Computed values

BaMgRhAl2 (P4/mmm)
functional: r2SCAN
unscreened plasma energy of free electrons: 2.64 eV
least unscreened plasma energy over polarisations: 2.40 eV
lowest plasmon: 11.88 eV
sunlight absorbed by an opaque piece: 57 %
daylight through a 10 nm film: 28 %
width of hyperbolic range: 0.00 eV

Ti2NbC3 (Pnma)
functional: r2SCAN
unscreened plasma energy of free electrons: 4.84 eV
least unscreened plasma energy over polarisations: 4.48 eV
lowest plasmon: 12.17 eV
sunlight absorbed by an opaque piece: 51 %
daylight through a 10 nm film: 31 %
width of hyperbolic range: 0.00 eV

Mg3AuZn (Imma)
functional: r2SCAN
unscreened plasma energy of free electrons: 4.83 eV
least unscreened plasma energy over polarisations: 4.20 eV
lowest plasmon: 9.67 eV
plasmonic quality −ε1/ε2 at 633 nm: 0.70
sunlight absorbed by an opaque piece: 25 %
daylight through a 10 nm film: 20 %

MnPd7As2 (I4/mmm)
functional: r2SCAN
unscreened plasma energy of free electrons: 4.58 eV
least unscreened plasma energy over polarisations: 4.30 eV
plasmonic quality −ε1/ε2 at 633 nm: 0.19
sunlight absorbed by an opaque piece: 40 %
daylight through a 10 nm film: 25 %
width of hyperbolic range: 0.00 eV

ScPd9Cu2 (P4/mmm)
functional: r2SCAN
unscreened plasma energy of free electrons: 4.43 eV
least unscreened plasma energy over polarisations: 4.06 eV
lowest plasmon: 8.33 eV
plasmonic quality −ε1/ε2 at 633 nm: 0.50
sunlight absorbed by an opaque piece: 33 %
daylight through a 10 nm film: 24 %

LaNi2B (P6_222)
functional: r2SCAN
unscreened plasma energy of free electrons: 2.47 eV
least unscreened plasma energy over polarisations: 2.34 eV
lowest plasmon: 13.03 eV
plasmonic quality −ε1/ε2 at 633 nm: 0.05
sunlight absorbed by an opaque piece: 42 %
daylight through a 10 nm film: 18 %

Sc4Bi2O (I4/mmm)
functional: r2SCAN
unscreened plasma energy of free electrons: 2.42 eV
least unscreened plasma energy over polarisations: 1.65 eV
lowest plasmon: 15.35 eV
sunlight absorbed by an opaque piece: 56 %
daylight through a 10 nm film: 44 %
width of hyperbolic range: 0.00 eV

Ba2AgZn5 (Cmcm)
functional: r2SCAN
unscreened plasma energy of free electrons: 2.90 eV
least unscreened plasma energy over polarisations: 2.40 eV
lowest plasmon: 9.64 eV
plasmonic quality −ε1/ε2 at 633 nm: 0.78
sunlight absorbed by an opaque piece: 32 %
daylight through a 10 nm film: 32 %

SrSb3 (C2/m)
functional: r2SCAN+rVV10
unscreened plasma energy of free electrons: 2.05 eV
least unscreened plasma energy over polarisations: 1.31 eV
lowest plasmon: 13.67 eV
sunlight absorbed by an opaque piece: 54 %
daylight through a 10 nm film: 19 %
width of hyperbolic range: 0.00 eV

LaYPd4Si4 (P4/mmm)
functional: r2SCAN
unscreened plasma energy of free electrons: 5.17 eV
least unscreened plasma energy over polarisations: 4.51 eV
lowest plasmon: 14.63 eV
plasmonic quality −ε1/ε2 at 633 nm: 0.49
sunlight absorbed by an opaque piece: 40 %
daylight through a 10 nm film: 44 %

ScRhPdSb (F-43m)
functional: r2SCAN
unscreened plasma energy of free electrons: 4.13 eV
lowest plasmon: 14.16 eV
sunlight absorbed by an opaque piece: 51 %
daylight through a 10 nm film: 35 %
mean interband ε2 from 800 to 2500 nm: 18

Pd2Au2In (C2/m)
functional: r2SCAN
unscreened plasma energy of free electrons: 6.99 eV
least unscreened plasma energy over polarisations: 6.78 eV
plasmonic quality −ε1/ε2 at 633 nm: 0.53
sunlight absorbed by an opaque piece: 31 %
daylight through a 10 nm film: 36 %
width of hyperbolic range: 0.00 eV